First-principles data

[HSE06] AuGaSe2 (I-42d) (remark: doubtful: the gap is so narrow that the bands may be inverted): hole mass (harmonic mean over directions) = 0.079 m_e
[r2SCAN+D3(BJ)] Lu4SiGe3O14 (R-3m): hole mass (harmonic mean over directions) = 1.551 m_e
[r²SCAN] MgLu2HfO6 (R-3) (remark: doubtful): hole mass (harmonic mean over directions) = 3.837 m_e
[TASK] RbLiMgO2 (C2/m) (remark: doubtful): hole mass (harmonic mean over directions) = 3.730 m_e
[r²SCAN] Al5P2Sb3 (C2): hole mass (harmonic mean over directions) = 0.337 m_e, highest zone-centre vibration of the computed cell = 406.1 cm⁻¹
[r²SCAN] Ga5P4As (Imm2): hole mass (harmonic mean over directions) = 0.246 m_e, shear modulus (Hill average) = 56.55 GPa, Young's modulus (Hill average) = 138.8 GPa, Poisson's ratio (Hill average) = 0.228, Vickers hardness (empirical estimate) = 8.538 GPa
[PBEsol] NaIn3P2Te2 (P-4m2) (remark: doubtful: the gap is so narrow that the bands may be inverted): hole mass (harmonic mean over directions) = 0.834 m_e
[r²SCAN] Cs2KH6N3 (Cm) (remark: doubtful): hole mass (harmonic mean over directions) = 3.609 m_e
[MS1] PbCd3Se4 (I-42m): hole mass (harmonic mean over directions) = 0.889 m_e
[vdW-DF-cx] ScInN2 (Pmma) (remark: doubtful): hole mass (harmonic mean over directions) = 0.739 m_e
[WC] Ca2GeO4 (calcium orthogermanate) (Fddd): hole mass (harmonic mean over directions) = 1.562 m_e
[rVV10] InGaS2 (R3m): hole mass (harmonic mean over directions) = 0.248 m_e, shear modulus (Hill average) = 17.89 GPa, Young's modulus (Hill average) = 45.40 GPa, elastic constant C11 = 85.40 GPa, elastic constant C12 = 26.30 GPa